First-principles data

clean Si(001)-(2×1) apart from the reaction site, reaction SiHCl2* → SiHCl* + Cl* (decomposition of an adsorbed fragment; the group's Cl moves to a surface Si atom that is bonded to its site, and its Si atom bonds to a surface Si atom that is bonded to its site) at neighbouring atoms of two dimers in one row (Si-SiHCl2 and Si-H), A = 2.36 nm² per surface cell by transition-state theory on HSE06-D3(BJ)//r2SCAN+rVV10 (remark: r2SCAN+rVV10 missed its lab check on barriers; the reference surface isn't in its lowest form; the reference surface relaxed to a lower form) → log10(k/s⁻¹) at 400 °C 5.1, log10(k/s⁻¹) at 600 °C 6.9, log10(k/s⁻¹) at 800 °C 8.1, log10(k/s⁻¹) at 1000 °C 8.8
amorphous La2Hf2O7, reaction La-O + HCl → La-Cl + H-O of one molecule with one La-O bond, at one 2.55 Å bond picked as typical, with the attacked La bonded to 8 O, and the leaving O to 1 Hf and 3 La at angles of 101°, 111° and 115° to the bond by r2SCAN+rVV10 (remark: this method missed its lab check on reaction energies; a learned potential made the glass; other bonds change too; the search is unsure in glasses with a metal; the molecule falls apart with no barrier; the attacked bond doesn't fully break; includes a lasting rearrangement of the glass) → ΔrG at 25 °C and gas partial pressures of 1 bar each 0.26 eV, ΔrG at 400 °C and gas partial pressures of 1 bar each 0.83 eV, ΔrG at 900 °C and gas partial pressures of 1 bar each 1.57 eV
monoclinic hafnium oxide in P21/c, no. 14, V_O-Al_Hf complex, O site with 4 Hf ligands, mean bond length 2.20 Å, net spin moment 1 μB when the charge is 0 and 0 μB when it is -1, metastable geometry at charge 0 by DD-r2SCAN (remark: such values missed their lab check) → emission FWHM at 0 K for electron capture in charge state 0 0.49 eV
an extra Co atom in hydrogenated amorphous carbon (a-C:H) with 36% H, mean over cells' lowest sites by PBEsol on r2SCAN geometries (remark: not checked against measurements; the glass is a bond-switching model; an electronic state is unsure; this method may prefer other sites; charge or spin leaves the guest in some cells) → ε(0/1−) − Ev 1.51 eV
a-InGaZnO4 terminated by OH at an areal density of 6.9 nm⁻², band of the Ga-O stretch of OH bonded to Ga (one mode per cell) at the reacting site before the step O-H* + O-Si(SiCl3)Cl2* → (O)2Si(SiCl3)Cl* + HCl (earlier: Si2Cl6 binds at O-H and loses Cl as HCl; SiCl3 = trichlorosilyl), in-plane cell area of 1.2 nm² by rev-vdW-DF2 (remark: one small patch, and a learned potential made the glass) → average interatomic distance in the bonds that stretch 1.838 Å
lone zirconium atom on a free-standing one-layer 1T-HfSe2 membrane with two Se vacancies, one in each face and as near each other as possible by HSE06+rVV10 on r2SCAN+rVV10 geometries (remark: not checked against measurements; the empty opening is metastable; assumes that the spin changes freely) → through-sheet diffusion barrier from where the atom lands 1.24 eV, barrier to cross the sheet from its most stable binding site 1.29 eV
wurtzite BeO in P63mc, B on Be's site, net spin 1 μB at charge -2 and 0 μB at charge -3, in a metastable form at charge -2 by HSE06 (remark: one charge is never the lowest (negative U)) → ε(2−/3−) − Ev 7.86 eV, Ec − ε(2−/3−) 1.70 eV
InAlP2 in P-4m2, no. 115, Re_Al by DD-RSH-CAM (remark: spin-orbit coupling matters here, and is left out; less sure for a partly filled d or f shell; a charge may not be stable) → ε(2+/1+) − Ev 0.28 eV, Ec − ε(2+/1+) 2.09 eV
non-polar orthorhombic (Pbcn) HfO2 with Lu on 6.25% of the cation sites and compensating vacancies on 1.56% of the O sites, clamped to the polar phase's (001) plane at -2% biaxial strain, in its own lowest orientation, one quasi-random Hf30Lu2O63 cell by PBEsol (remark: not checked against measurements) → smallest pseudocubic lattice constant 4.928 Å, intermediate pseudocubic lattice parameter 5.131 Å, maximum pseudocubic lattice parameter 5.679 Å
bixbyite indium oxide, V_O-Hf_In complex, indium site having 6 oxygen neighbours, mean distance 2.19 Å, excess of spin-up over spin-down worth 0 μB at charge +3 and 1 μB at charge +2 by HISS (remark: the pair isn't bound at some charges; from an extrapolated curve; such barriers missed their lab check, and real ones can be far lower) → classical electron-capture energy barrier from the crossing of the configuration-coordinate curves, initial charge +3 0.03 eV, Marcus barrier for electron capture in charge state +3 0.04 eV
Ruddlesden-Popper Sr4Ti3O10 with 4 Ba for Sr in 2 formula units, lowest arrangement found, stress-free, space group Fmm2, the ideal Ruddlesden-Popper cell's axes a ≤ b by PBEsol (remark: the same calculation in PBEsol on the r2SCAN+rVV10 structure missed its lab check) → ε∞ along a 5.81, ε∞ along b 5.81, ε∞ (E ∥ c) 5.61
Al(CH3)3 on Rh(100) by rev-vdW-DF2 → adsorption-induced change in zero-point energy 0.03 eV, net Bader charge of the adsorbate 0.95 e, ΔΦ (after minus before adsorption) at one adsorbate per 1.16 nm² -0.95 eV, highest harmonic vibrational frequency of the adsorbate 3037 cm^-1
Os adatom on Au(100) by transition-state theory on r2SCAN+rVV10 (remark: this method missed its lab check on barriers; the adatom is metastable, as it's lower once it enters or rearranges the surface; the prefactor is assumed, and may be tenfold off) → rate constant kex(25 °C) per path for exchange with a surface atom 2e+10 s⁻¹, rate constant kex(100 °C) per path for exchange with a surface atom 5.8e+10 s⁻¹
AlN(10-10) surface with each top-layer Al capped by one NH2 and each top-layer N by one H, band of the rock of NH2 bonded to Al (mixed with the Al-N stretch of NH2 bonded to Al; 2 modes per cell) at the reacting site after the step N-H* + MoO2Cl2 → N-MoO2Cl* + HCl, in-plane cell area of 0.9 nm² by PBEsol (remark: not checked against measurements; the product may have lower forms; rough, from few k-points) → IR band intensity per simulation cell (sum over both field directions parallel to the surface) 220 km/mol
O-vacancy defect near the interface of an amorphous Y2O3 film on amorphous SiO2, 0.7 Å into the amorphous Y2O3 from interface 1, total charge 0, reaction: the O vacancy + H2 → 2 H on its cations by RPBE (remark: one path at one site in one model; the H2 is bound to the site; the start is hardly a minimum; not checked against measurements) → energy change from the isolated neutral site and gaseous H2 to the initial state 1.15 eV
Ta(110) with 4.9 Cl per nm² on its terrace, etch step *TaOCl2 + *Cl → TaOCl3(g) (the Ta is an adatom, and takes Cl from the terrace), 1.23 nm² cell by RPBE//r2SCAN+rVV10 (remark: not checked against measurements; a higher saddle may lie on the way) → barrier height 0.57 eV, reverse barrier from the adsorbed products 0.15 eV, max_(i<j) (Ej − Ei) along the reaction path, including desorption 1.97 eV